Relaxed structures from a DFT study of these cases:
- solid C24H54Ge3O3 (SMILES C[C](C)(C)[Ge]1([C](C)(C)C)[O][Ge]([C](C)(C)C)([C](C)(C)C)[O][Ge]([C](C)(C)C)([C](C)(C)C)[O]1); molecular crystal, hypothetical packing copied from the Si analogue
- gaseous C24H54Ge3O3 (SMILES C[C](C)(C)[Ge]1([C](C)(C)C)[O][Ge]([C](C)(C)C)([C](C)(C)C)[O][Ge]([C](C)(C)C)([C](C)(C)C)[O]1); hypothetical packing copied from the Si analogue

They can include metastable forms, forms that only their symmetry keeps from distorting, and reference structures, such as a clean host or a free molecule. Many lattices were held, and may come from another functional.

The crystal (C24H54Ge3O3), relaxed in rev-vdW-DF2 with the lattice free:
{"group": "R-3c", "cell": {"a": 10.061, "c": 48.919}, "sites": [["C", "36f", 0.0036, 0.2991, 0.7846], ["C", "36f", 0.0334, 0.2305, 0.0512], ["C", "36f", 0.0523, 0.2387, 0.6915], ["C", "36f", 0.0759, 0.2397, 0.3772], ["Ge", "18e", 0, 0.1894, 0.75], ["H", "36f", 0.0202, 0.1347, 0.8118], ["H", "36f", 0.0219, 0.1787, 0.3579], ["H", "36f", 0.0323, 0.154, 0.3937], ["H", "36f", 0.0368, 0.4186, 0.3391], ["H", "36f", 0.0479, 0.4661, 0.5422], ["H", "36f", 0.0554, 0.1672, 0.444], ["H", "36f", 0.0642, 0.5226, 0.7333], ["H", "36f", 0.0681, 0.495, 0.8612], ["H", "36f", 0.0846, 0.2275, 0.0313], ["O", "18e", 0, 0.1683, 0.25]]}

A free molecule (24 C, 3 Ge, 54 H and 3 O atoms), relaxed in rev-vdW-DF2:
84
pbc="F F F"
H 1.174 -2.014 -3.85
H 0.457 -3.591 -3.423
H 2.217 -3.432 -3.588
H 1.692 -3.615 0.168
H 2.528 -4.385 -1.208
H 0.764 -4.532 -1.039
H 2.912 -1.436 -0.549
H 2.648 -0.785 -2.189
H 3.603 -2.273 -1.956
H -2.91 -4.168 -1.93
H -1.732 -4.111 -0.597
H -1.173 -4.269 -2.284
H -3.126 -2.169 -3.551
H -1.383 -2.263 -3.895
H -2.089 -0.734 -3.326
H -3.098 -0.608 -0.935
H -2.902 -1.993 0.172
H -4.002 -2.11 -1.226
H 3 4.449 -0.877
H 1.289 4.63 -1.314
H 1.74 4.137 0.34
H 3.331 2.809 -2.845
H 1.613 2.981 -3.274
H 2.291 1.365 -2.975
H 3.148 0.761 -0.598
H 2.872 1.901 0.748
H 4.059 2.286 -0.527
H -0.939 2.744 -3.442
H -0.261 4.201 -2.666
H -2.007 4.088 -2.971
H -1.723 3.521 0.773
H -2.474 4.554 -0.474
H -0.725 4.653 -0.167
H -2.509 1.219 -2.154
H -3.486 2.638 -1.692
H -2.88 1.535 -0.437
H 2.214 -1.811 4.625
H 0.958 -2.536 3.593
H 0.527 -1.281 4.786
H 2.947 0.636 4.242
H 1.255 1.164 4.39
H 2.189 1.592 2.939
H 2.994 -0.291 1.34
H 2.441 -1.966 1.612
H 3.615 -1.216 2.725
H -2.515 0.873 4.741
H -1.201 1.78 3.956
H -0.839 0.311 4.901
H -3.207 -1.445 3.836
H -1.524 -2.002 3.984
H -2.361 -2.128 2.421
H -3.075 0.039 1.178
H -2.551 1.623 1.811
H -3.789 0.675 2.677
O 0.054 0.168 -1.683
O -0.179 -1.534 0.691
O 0.124 1.366 0.991
C 1.305 -2.917 -3.232
C 1.612 -3.844 -0.906
C 2.723 -1.707 -1.595
C -1.916 -3.785 -1.634
C -2.129 -1.828 -3.213
C -3.034 -1.702 -0.88
C 1.991 4.021 -0.727
C 2.317 2.415 -2.645
C 3.072 1.823 -0.331
C -1.115 3.508 -2.667
C -1.575 3.958 -0.227
C -2.627 2.007 -1.395
C 1.29 -1.593 4.057
C 2.009 0.796 3.678
C 2.716 -1.024 2.109
C -1.555 0.766 4.202
C -2.233 -1.496 3.313
C -2.851 0.603 2.093
C 1.469 -2.57 -1.747
C -1.909 -2.255 -1.756
C 2.002 2.546 -1.15
C -1.371 2.874 -1.293
C 1.586 -0.516 3.005
C -1.777 -0.079 2.94
Ge -0.14 -1.536 -1.115
Ge 0.201 1.725 -0.778
Ge -0.061 -0.19 1.893
